Relaxed structures from a DFT study of Pd at the coincidence interface of Cu(001) with TiN(001)

They can include metastable forms and reference structures, such as a clean host or a free molecule. Learned potentials proposed many of the starting structures, and made any amorphous part.

A slab (Cu105N36PdTi36), relaxed in r2SCAN with the first 31 atoms held:
178
Lattice="-7.5849 5.0566 0 -5.0566 -7.5849 0 0 0 35.75" pbc="T T F"
Ti -5.434 -5.484 12.796
N -3.381 -5.057 12.801
Ti -8.009 -3.838 12.8
Ti -3.754 -2.96 12.795
Ti -10.541 -2.147 12.797
Ti -6.322 -1.265 12.835
Ti -2.104 -0.383 12.797
N -0.001 -0.001 12.756
Ti -8.89 0.43 12.795
Ti -4.635 1.309 12.8
N -2.529 1.681 12.799
N -9.263 2.527 12.801
Ti -7.211 2.954 12.796
N -5.06 3.374 12.799
N -5.921 -3.395 12.881
N -8.451 -1.667 12.879
N -4.193 -0.863 12.879
N -6.724 0.865 12.881
Cu -6.232 -3.709 14.977
Cu -8.767 -1.352 14.977
Cu -3.877 -1.178 14.977
Cu -6.413 1.179 14.977
Cu -6.346 -6.317 15.24
Cu -1.272 -1.289 15.243
Cu -11.373 -1.241 15.243
Cu -6.299 3.787 15.24
Cu -8.835 -3.83 15.317
Cu -3.756 -3.778 15.316
Cu -8.888 1.248 15.316
Cu -3.809 1.3 15.317
Cu -6.322 -1.265 15.42
Pd -6.993 3.287 4.612
N -5.48 -5.485 6.494
N -8.013 -3.792 6.495
N -3.802 -2.951 6.498
N -10.522 -2.084 6.526
N -6.321 -1.273 6.51
N -2.119 -0.416 6.511
N -8.854 0.414 6.508
N -4.629 1.255 6.511
Ti -5.078 -7.52 6.586
Ti -10.056 -4.213 6.601
Ti -1.72 -2.544 6.635
Ti -2.54 1.678 6.65
N -7.192 2.892 6.567
Ti -5.9 -3.368 6.665
Ti -8.432 -1.684 6.665
Ti -4.218 -0.838 6.665
Ti -10.945 -0.005 6.652
Ti -6.748 0.806 6.653
N -3.371 -5.058 8.608
N -5.9 -3.368 8.63
N -1.69 -2.529 8.602
N -8.428 -1.688 8.631
N -4.218 -0.84 8.631
N -0.003 0.002 8.573
N -6.745 0.837 8.628
N -2.53 1.686 8.606
N -5.058 3.369 8.586
Ti -5.477 -5.476 8.664
Ti -8.01 -3.79 8.668
Ti -3.792 -2.944 8.663
Ti -10.544 -2.126 8.652
Ti -6.322 -1.263 8.676
Ti -2.1 -0.426 8.654
Ti -8.846 0.423 8.664
Ti -4.649 1.271 8.66
Ti -7.162 2.957 8.659
Ti -5.061 -7.579 10.716
Ti -10.111 -4.214 10.715
Ti -5.905 -3.376 10.724
Ti -1.69 -2.527 10.71
Ti -8.427 -1.684 10.733
Ti -4.217 -0.843 10.732
Ti -10.956 -0.004 10.708
Ti -6.742 0.84 10.732
Ti -2.529 1.685 10.707
N -7.169 2.949 10.749
N -5.476 -5.48 10.765
N -8.007 -3.791 10.776
N -3.798 -2.949 10.774
N -10.534 -2.109 10.765
N -6.322 -1.266 10.805
N -2.111 -0.419 10.766
N -8.848 0.419 10.775
N -4.639 1.262 10.777
Cu -7.554 -5.036 16.999
Cu -5.082 -5.043 16.962
Cu -7.584 -2.554 16.998
Cu -10.1 -2.506 16.962
Cu -5.034 -2.526 16.999
Cu -2.552 -2.497 17.001
Cu -10.094 -0.032 17.002
Cu -7.612 -0.004 16.999
Cu -5.062 0.024 17.002
Cu -2.545 -0.024 16.963
Cu -0.002 -0.001 16.989
Cu -7.564 2.513 16.961
Cu -5.091 2.505 17.002
Cu -6.326 -6.327 18.77
Cu -8.862 -3.797 18.777
Cu -6.314 -3.789 18.788
Cu -3.792 -3.805 18.777
Cu -11.385 -1.262 18.768
Cu -8.847 -1.276 18.788
Cu -6.324 -1.266 18.784
Cu -3.798 -1.255 18.791
Cu -1.26 -1.269 18.771
Cu -8.855 1.276 18.778
Cu -6.335 1.259 18.79
Cu -3.782 1.268 18.779
Cu -6.32 3.797 18.77
Cu -7.584 -5.055 20.573
Cu -5.06 -5.065 20.569
Cu -10.123 -2.525 20.568
Cu -7.59 -2.535 20.576
Cu -5.053 -2.533 20.573
Cu -2.534 -2.53 20.573
Cu -10.114 -0.005 20.569
Cu -7.597 -0.001 20.573
Cu -5.059 0.005 20.57
Cu -2.522 -0.004 20.57
Cu -0.001 0.001 20.568
Cu -7.585 2.534 20.573
Cu -5.061 2.527 20.57
Cu -6.325 -1.265 22.345
Cu -6.321 -6.322 22.364
Cu -8.857 -3.793 22.355
Cu -6.32 -3.795 22.359
Cu -3.794 -3.8 22.36
Cu -11.381 -1.264 22.364
Cu -8.855 -1.268 22.365
Cu -3.796 -1.264 22.355
Cu -1.264 -1.265 22.357
Cu -8.855 1.265 22.355
Cu -6.326 1.264 22.355
Cu -3.791 1.263 22.351
Cu -6.323 3.795 22.364
Cu -7.592 -5.054 24.145
Cu -7.583 -2.532 24.145
Cu -5.059 -2.526 24.142
Cu -2.531 -2.526 24.145
Cu -7.586 -0.002 24.142
Cu -5.061 -0.001 24.141
Cu -2.534 -0.001 24.144
Cu -7.59 2.523 24.147
Cu -5.059 2.523 24.143
Cu -5.062 -5.056 24.155
Cu -10.115 -2.531 24.156
Cu -10.113 0 24.154
Cu -0.005 -0.003 24.156
Cu -6.327 -6.32 25.942
Cu -8.858 -3.789 25.946
Cu -6.319 -3.797 25.946
Cu -3.795 -3.793 25.943
Cu -11.381 -1.264 25.939
Cu -8.85 -1.268 25.943
Cu -6.322 -1.266 25.939
Cu -3.796 -1.262 25.939
Cu -1.264 -1.262 25.945
Cu -8.857 1.259 25.946
Cu -6.326 1.26 25.939
Cu -3.797 1.264 25.938
Cu -6.324 3.79 25.943
Cu -7.602 -5.056 27.676
Cu -5.088 -5.033 27.706
Cu -10.091 -2.554 27.707
Cu -7.574 -2.532 27.676
Cu -5.055 -2.518 27.675
Cu -2.53 -2.516 27.676
Cu -10.093 0.025 27.707
Cu -7.578 -0.006 27.676
Cu -5.06 -0.001 27.674
Cu -2.542 0.003 27.677
Cu -0.028 -0.028 27.704
Cu -7.591 2.514 27.677
Cu -5.066 2.516 27.674
Cu -11.385 -1.266 29.241

A slab (Cu105N36PdTi36), relaxed in r2SCAN with the first 31 atoms held:
178
Lattice="-7.5849 5.0566 0 -5.0566 -7.5849 0 0 0 35.75" pbc="T T F"
Ti -5.434 -5.484 12.796
N -3.381 -5.057 12.801
Ti -8.009 -3.838 12.8
Ti -3.754 -2.96 12.795
Ti -10.541 -2.147 12.797
Ti -6.322 -1.265 12.835
Ti -2.104 -0.383 12.797
N -0.001 -0.001 12.756
Ti -8.89 0.43 12.795
Ti -4.635 1.309 12.8
N -2.529 1.681 12.799
N -9.263 2.527 12.801
Ti -7.211 2.954 12.796
N -5.06 3.374 12.799
N -5.921 -3.395 12.881
N -8.451 -1.667 12.879
N -4.193 -0.863 12.879
N -6.724 0.865 12.881
Cu -6.232 -3.709 14.977
Cu -8.767 -1.352 14.977
Cu -3.877 -1.178 14.977
Cu -6.413 1.179 14.977
Cu -6.346 -6.317 15.24
Cu -1.272 -1.289 15.243
Cu -11.373 -1.241 15.243
Cu -6.299 3.787 15.24
Cu -8.835 -3.83 15.317
Cu -3.756 -3.778 15.316
Cu -8.888 1.248 15.316
Cu -3.809 1.3 15.317
Cu -6.322 -1.265 15.42
Pd -6.007 -1.441 4.615
N -5.481 -5.474 6.494
N -8.016 -3.799 6.512
N -3.775 -2.965 6.526
N -10.545 -2.109 6.497
N -2.113 -0.424 6.495
N -8.856 0.425 6.508
N -4.631 1.272 6.513
N -7.165 2.956 6.496
Ti -7.597 -5.889 6.649
Ti -5.893 -3.421 6.612
Ti -8.456 -1.69 6.649
N -6.372 -1.237 6.577
Ti -4.163 -0.823 6.609
Ti -0.002 -0.001 6.645
Ti -6.76 0.864 6.647
Ti -3.366 -5.049 6.652
Ti -1.695 -2.538 6.652
Ti -5.055 3.364 6.652
N -3.372 -5.057 8.608
N -5.9 -3.369 8.608
N -1.69 -2.528 8.608
N -8.428 -1.688 8.626
N -4.218 -0.842 8.607
N -0.001 -0.001 8.596
N -6.746 0.839 8.625
N -2.529 1.686 8.606
N -5.059 3.368 8.608
Ti -5.478 -5.47 8.663
Ti -7.996 -3.784 8.66
Ti -3.809 -2.937 8.657
Ti -10.528 -2.11 8.657
Ti -6.315 -1.269 8.682
Ti -2.117 -0.422 8.665
Ti -8.844 0.414 8.664
Ti -4.645 1.251 8.659
Ti -7.166 2.94 8.657
Ti -5.903 -3.376 10.738
Ti -1.688 -2.526 10.708
Ti -8.429 -1.686 10.734
Ti -4.213 -0.843 10.741
Ti -10.956 -0.005 10.708
Ti -0.006 0.002 10.704
Ti -6.741 0.842 10.732
Ti -2.529 1.685 10.707
Ti -5.059 3.369 10.708
N -5.477 -5.477 10.765
N -8.006 -3.792 10.776
N -3.797 -2.949 10.774
N -10.535 -2.111 10.766
N -6.322 -1.266 10.788
N -2.112 -0.42 10.766
N -8.849 0.419 10.775
N -4.639 1.261 10.777
N -7.169 2.948 10.765
Cu -7.555 -5.036 17
Cu -5.082 -5.043 16.962
Cu -7.584 -2.554 16.998
Cu -10.1 -2.506 16.962
Cu -5.034 -2.526 16.999
Cu -2.552 -2.497 17.001
Cu -10.094 -0.032 17.002
Cu -7.612 -0.004 16.999
Cu -5.062 0.024 17.002
Cu -2.545 -0.024 16.963
Cu -0.003 -0.001 16.989
Cu -7.564 2.513 16.961
Cu -5.091 2.505 17.001
Cu -6.326 -6.327 18.77
Cu -8.862 -3.797 18.777
Cu -6.314 -3.789 18.788
Cu -3.792 -3.806 18.777
Cu -11.386 -1.263 18.768
Cu -8.847 -1.276 18.787
Cu -6.324 -1.266 18.783
Cu -3.798 -1.255 18.79
Cu -1.261 -1.269 18.772
Cu -8.855 1.276 18.778
Cu -6.335 1.259 18.79
Cu -3.783 1.268 18.779
Cu -6.321 3.797 18.771
Cu -7.584 -5.055 20.573
Cu -5.06 -5.065 20.569
Cu -10.123 -2.525 20.569
Cu -7.59 -2.535 20.576
Cu -5.053 -2.533 20.573
Cu -2.535 -2.53 20.573
Cu -10.114 -0.005 20.569
Cu -7.597 -0.001 20.573
Cu -5.059 0.005 20.57
Cu -2.523 -0.004 20.57
Cu -0.001 0.001 20.569
Cu -7.585 2.534 20.573
Cu -5.061 2.527 20.57
Cu -6.326 -1.265 22.345
Cu -6.322 -6.322 22.364
Cu -8.857 -3.793 22.355
Cu -6.32 -3.795 22.359
Cu -3.795 -3.8 22.361
Cu -11.382 -1.264 22.364
Cu -8.856 -1.268 22.365
Cu -3.797 -1.264 22.355
Cu -1.265 -1.265 22.357
Cu -8.855 1.265 22.355
Cu -6.326 1.264 22.355
Cu -3.791 1.263 22.351
Cu -6.323 3.795 22.363
Cu -7.593 -5.054 24.146
Cu -7.584 -2.532 24.145
Cu -5.06 -2.526 24.143
Cu -2.531 -2.526 24.145
Cu -7.587 -0.002 24.142
Cu -5.061 -0.001 24.141
Cu -2.534 -0.002 24.144
Cu -7.591 2.523 24.147
Cu -5.06 2.523 24.143
Cu -5.062 -5.056 24.156
Cu -10.115 -2.531 24.156
Cu -10.114 0 24.154
Cu -0.005 -0.003 24.156
Cu -6.327 -6.32 25.942
Cu -8.858 -3.789 25.946
Cu -6.32 -3.797 25.946
Cu -3.796 -3.793 25.943
Cu -11.381 -1.265 25.939
Cu -8.851 -1.268 25.943
Cu -6.323 -1.266 25.939
Cu -3.796 -1.263 25.939
Cu -1.264 -1.262 25.945
Cu -8.858 1.258 25.946
Cu -6.327 1.26 25.939
Cu -3.797 1.264 25.938
Cu -6.325 3.79 25.943
Cu -7.603 -5.056 27.676
Cu -5.088 -5.033 27.707
Cu -10.092 -2.554 27.707
Cu -7.575 -2.532 27.676
Cu -5.055 -2.519 27.676
Cu -2.53 -2.516 27.676
Cu -10.094 0.025 27.707
Cu -7.579 -0.006 27.676
Cu -5.061 -0.001 27.674
Cu -2.543 0.003 27.677
Cu -0.029 -0.028 27.705
Cu -7.591 2.514 27.677
Cu -5.066 2.515 27.674
Cu -11.385 -1.266 29.242
